## am-Al2O3 with a surface F concentration of 7.2 at./nm², O atom (bonded to H and C, and to Al of the surface) of intact adsorbed EtOH, adsorbate coverage of 0.90 per nm²
PBEsol ΔSCF on r2SCAN+rVV10 geometries results
remark: its lab check passed, but had no case like this; one small patch, and a learned potential made the glass; the surface is metastable, as it has a lower form
core-level O 1s binding energy (from the vacuum level of the adsorbate-free surface, calibrated to one measured line): 541.04 eV
core-level O 1s binding-energy shift (relative to the substrate's own line): 3.30 eV

## gaseous triethoxyborane (B(OEt)3), O atom (bonded to B and C; one of 3 alike), single molecule in vacuum
RPBE ΔSCF on r2SCAN+rVV10 geometries results
core-level O 1s binding energy (from the vacuum level, calibrated to one measured line): 537.82 eV
core-level O 1s binding-energy shift (relative to O bonded to 2 H in gaseous H2O): -2.08 eV

## hydroxylated monoclinic HfO2(-111), with 2.3 terminal OH and 2.3 bridging OH per nm², surface O atom (bonded to 3 Hf, and to Hf of the adsorbate; 1.1 Å below the adsorbate-free surface's top heavy atom) beside the adsorbed product of the step O-H* + HfCp(NMe2)3 → O-Hf(C5H5)(NMe2)2* + HNMe2, coverage 0.76 per nm²
PBEsol ΔSCF on r2SCAN+rVV10 geometries results
remark: its lab check passed, but had no case like this; the product may have lower forms
core-level O 1s binding energy (from the vacuum level of the adsorbate-free surface, calibrated to one measured line): 535.29 eV
core-level O 1s binding-energy shift (relative to the substrate's own line): -0.06 eV

## amorphous InGaZnO4 with 6.9 OH groups/nm², surface O atom (bonded to H and 2 Ga; 1.8 Å below the adsorbate-free surface's top heavy atom) beside reacted F2 (split into F (on Ga and Zn) and F (on Ga)), adsorbate coverage of 0.86 per nm²
PBEsol ΔSCF on r2SCAN+rVV10 geometries results
remark: its lab check passed, but had no case like this; one small patch, and a learned potential made the glass; the surface is metastable, as it has a lower form; other products may be lower
core-level O 1s binding energy (from the vacuum level of the adsorbate-free surface, calibrated to one measured line): 536.16 eV
core-level O 1s binding-energy shift (relative to the substrate's own line): 1.51 eV

## α-cristobalite SiO2(101) with 4.9 Q³ silanols/nm², O atom (in C2H5Cl2HfO2; bonded to H, C and Hf) of the adsorbed product of the step O-HfCl3* + glycol → O-HfCl2(OCH2CH2OH)* + HCl (earlier: HfCl4 binds at O-H and loses Cl as HCl), adsorbate coverage of 0.61 per nm²
HSE06 ΔSCF on r2SCAN+rVV10 geometries results
remark: its lab check passed, but had no case like this; the product may have lower forms
core-level O 1s binding energy (from the vacuum level of the adsorbate-free surface, calibrated to one measured line): 540.28 eV
core-level O 1s binding-energy shift (relative to the substrate's own line): 2.33 eV

## hydroxylated cubic bixbyite Y2O3(111) (3.1 bridging OH/nm²)
HSE06 ΔSCF on r2SCAN+rVV10 geometries results
remark: its lab check passed, but had no case like this
core-level O 1s binding energy (interior line, about 4 Å deep, from the vacuum level, calibrated to one measured line): 532.81 eV

## monoclinic HfO2(010) between Mo(110) electrodes with 5.6 more O per nm², O atom (bonded to 2 Hf at 2.18 to 2.22 Å and 2 Mo at 2.19 to 2.25 Å; 1.7 Å into the monoclinic HfO2(010) from the electrode's outer plane) in a stack
r2SCAN ΔSCF results
remark: atoms' shifts narrowly missed their lab check; one small model of the interface; the oxide's binding energies are probably too high
core-level O 1s binding energy (from the Fermi level, calibrated to one measured line): 530.62 eV

## Ir(111) surface with a 1/4 ML (2×2) oxygen overlayer in fcc hollow sites, surface O atom (bonded to Ir, and to Si of the adsorbate; 0.8 Å above the adsorbate-free surface's top heavy atom) beside reacted SiMeCl3 (split into CH3Cl2Si (on Ir and O) and Cl (on Ir)), adsorbate coverage of 0.98 per nm²
RPBE ΔSCF on r2SCAN+rVV10 geometries results
remark: its lab check passed, but had no case like this; other products may be lower
core-level O 1s binding energy (from the Fermi level, calibrated to one measured line): 529.73 eV

## OH-terminated MgO(111) with a bridging OH density of 13.1 nm⁻², surface O atom (bonded to 2 H and 3 Mg; donating an H bond to Cl, donating an H bond to O; 0.2 Å above the adsorbate-free surface's top heavy atom) beside intact adsorbed TiCl4, adsorbate coverage of 1.09 per nm²
r2SCAN ΔSCF on r2SCAN+rVV10 geometries results
remark: its lab check passed, but had no case like this; a bond of the surface opens
core-level O 1s binding energy (from the vacuum level of the adsorbate-free surface, calibrated to one measured line): 536.31 eV
core-level O 1s binding-energy shift (relative to the substrate's own line): 4.08 eV
initial-state part of the O 1s shift (relative to the substrate's own line): 3.30 eV
final-state (screening) part of the O 1s shift (relative to the substrate's own line): 0.78 eV

## pristine cobalt (0001) substrate, O atom (in C5MoO5; bonded to C and Mo) of reacted Mo(CO)6 (split into C5MoO5 (on Co) and CO (on Co)), adsorbate coverage of 1.19 per nm²
r2SCAN ΔSCF on r2SCAN+rVV10 geometries results
remark: its lab check passed, but had no case like this; other products may be lower
core-level O 1s binding energy (from the Fermi level, calibrated to one measured line): 531.10 eV

## gaseous hexacarbonylchromium (Cr(CO)6), O atom (bonded to C; one of 6 alike), single molecule in vacuum
r2SCAN ΔSCF on r2SCAN+rVV10 geometries results
core-level O 1s binding energy (from the vacuum level, calibrated to one measured line): 539.91 eV
core-level O 1s binding-energy shift (relative to O bonded to 2 H in gaseous H2O): 0.01 eV
initial-state part of the O 1s shift (relative to O bonded to 2 H in gaseous H2O): 2.53 eV
final-state (screening) part of the O 1s shift (relative to O bonded to 2 H in gaseous H2O): -2.52 eV

## amorphous HfO2 between TiN(001) electrodes with 5.2 more O per nm², O atom (bonded to 1 Ti at 1.83 Å and 2 Hf at 2.07 to 2.10 Å; 2.8 Å from the defect's centre; 1.8 Å into the amorphous HfO2 from the electrode's outer plane) at interstitial O (1.8 Å into the amorphous HfO2 from the electrode's outer plane) in a stack
LAK ΔSCF on r2SCAN geometries results
remark: atoms' shifts narrowly missed their lab check; one small model of the interface; the stack has a lower, rebuilt form; includes a wider rearrangement of the stack; atoms move off their sites; the oxide's binding energies are probably too high
core-level O 1s binding energy (from the Fermi level, calibrated to one measured line): 529.61 eV